{"formula": "bare Cu(111)", "case": "reaction AlH3(NMe3) → AlH3* + NMe3* (AlH3(NMe3) = trihydrido(trimethylamine)aluminium) at a full inhibitor layer of aniline (bound by aniline → C6H6N* + ½ H2; 5.4 per nm²), 1.48 nm² cell, gas at 10 Pa", "xc": "transition-state theory on optB88-vdW//r2SCAN+rVV10", "remark": "not checked against measurements; a surface atom is drawn up, over an unknown barrier; an inhibitor lifts off the surface, over an unknown barrier; from a constrained structure, not a true saddle; includes a rearrangement of the surface; other bonds change too; with estimated vibrations", "Arrhenius activation energy of the reaction from the adsorbed state (250 °C) [eV]": 2.02, "log10 of the rate constant of the reaction from the adsorbed state in s⁻¹ (250 °C)": -7.1, "log10 of the reaction probability per collision (250 °C)": -20.4}